DFT results

- Ca1 Ir2 Sn7 (I4/mmm, no. 139): PET-OMat-S (machine-learned potential) atomic volume 24.0 Å³/atom
- Pt3GeS4 (Pmm2): N12 E_f 0.03 eV/atom
- TiZrBi (P4/nmm): PET-OMat-S (machine-learned potential) (remark: without LO-TO splitting) top zone-centre optical mode 210 1/cm
- As1 Br1 H4 (P4/nmm, no. 129), on the lattice of PH4Br: LDA reciprocal of the direction-averaged inverse hole effective mass 1.469 m_e
- CO2 (R-3c): rVV10 lowest zone-center optical phonon frequency (negative if imaginary) 30.08 1/cm
- Mg1 O3 Si1 (P2_1/c, no. 14), +1% biaxial strain in the (100) plane: r²SCAN unit cell dimension a 18.18 Å, cell parameter along the b axis 8.909 Å, c lattice constant 5.233 Å, D_calc 3.146 g/cm3, nearest-neighbor distance averaged over all atoms 1.694 Å, shortest bond length from Si to its first coordination sphere 1.587 Å [experimental value: unstrained Mg1 O3 Si1 (enstatite, Pbca): density 3190 kg/m³]
- Mn2 Ni4 Pd1 Pt1 (Pmmm, no. 47), +2.25% biaxial strain in the (001) plane, other dimensions held: HSE06 computed band gap 0.00 eV
- Ag1 Al1 O8 Se2 (C2/m, no. 12): HSE06 computed lowest direct bandgap 3.985 eV
- WC-type MoC: PBEsol+DMFT largest local d moment surviving at long times in the paramagnet 0.000 Bohr magnetons, largest instantaneous d-electron local moment 1.703 Bohr magnetons, mass enhancement factor 1.061
- Pd1 Pt2 Se6 (P-31m, no. 162), +2.25% shear strain between [11-20] and [1-100]: PBEsol+DMFT computed band gap 0.00 eV
- Nb2 V2 W1 (R-3m, no. 166): MACE-MPA-0 (machine-learned potential) K_0 197 GPa
- F3 Kr1 (P2_1/c, no. 14), at 1 GPa: MN15 computed band gap 6.62 eV
- Ba2 La1 O6 Sb1 (R-3, no. 148), -1.5% biaxial strain in the (0001) plane: PET-OMat-S (machine-learned potential) atomic volume 16.4 Å³/atom
- Se8 Sn1 Ti2 V1 (P3m1, no. 156): PET-OMat-S (machine-learned potential) (remark: doubtful: it includes the strain energy of another functional's geometry) E_f -0.75 eV/atom
- C36H30O6 (P-1, no. 2): r2SCAN+D3(BJ) (remark: doubtful: the cell isn't fully relaxed) E_f -0.13 eV/atom
- Cu3Bi (P63/mmc): GGA-PBEsol computed band gap 0.00 eV
- Ge1 Y1 (P6_3/mmc, no. 194), started as NiAs type: GGA-PBEsol DOS within ~0.2 eV of E_F 0.834 states/eV per atom, avg. Fermi velocity v_F 4.160 10⁵ m/s, E − E(Cmcm) 383.1 meV/atom
- ordered In0.25Al0.75Sb0.25As0.75 (P3m1, no. 156), +2% biaxial strain in the (0001) plane, other dimensions held: r²SCAN computed lowest direct bandgap 0.750 eV
- Co2AgCu2In (P3m1): HSE06 computed band gap 0.00 eV
- Al1 As1 O4 (P1, no. 1): r²SCAN relative energy E_rel (reference: C2221 ordering) 170.3 meV/atom
- Bi1 Ca2 O6 Os1 (R-3, no. 148), -3% biaxial strain in the (0001) plane: HSE12 (remark: doubtful: the result may have an error that comes from the set-up or the analysis) median optical excitation energy 7.538 eV
- ordered In0.75Ga0.25Te0.75Se0.25 (Cm, no. 8), -0.75% uniaxial strain along [010]: r²SCAN computed band gap 0.00 eV
- Ti2TaMo (P4/mmm): r²SCAN D_calc 9.277 g/cm3, nearest-neighbor distance averaged over all atoms 2.745 Å, unit cell dimension a 3.147 Å, c lattice constant 6.733 Å, mean distance between the molybdenum site and the 8 closest atoms 2.696 Å
- Al1 As1 S1 Si1 (P3m1, no. 156), -0.5% biaxial strain in the (0001) plane: HSE06+BSE median optical excitation energy 4.819 eV